Crystal  System  Theory  Remark  Shortest pseudocubic lattice parameter [Å]  Intermediate pseudocubic lattice constant [Å]  Pseudocubic long-axis length [Å]
La-doped polar orthorhombic ZrO2 (Pca2₁) with La on 6.25% of cation sites and charge-compensating vacancies on 1.56% of O sites  polar-phase (111) in-plane lattice, ε∥ = +1%, this phase in its lowest-energy epitaxial orientation, single quasirandom Zr30La2O63 supercell  r2SCAN+rVV10  not checked against measurements  5.107  5.147  5.320